First-principles data

| compound | symmetry | system | functional | remark | magnetic moment per atom [μB/atom] |
|---|---|---|---|---|---|
| PtNi4 | I4/m | under biaxial strain of +1.6% in the (001) plane | v2-sregTM | - | 0.63 |
| C8H28F10N4O2Ti2 | P21/c | pressurized to 2.5 GPa | DFT (r2SCAN) | not the ground state | 0.04 |
| SnB2VO6 | R-3 | ε = -2.4% along [0001], all other strain components zero | DFT-PBEsol | - | 0.10 |
| NbRuCoAl | F-43m | - | hybrid DFT (HSE06) | - | 0.25 |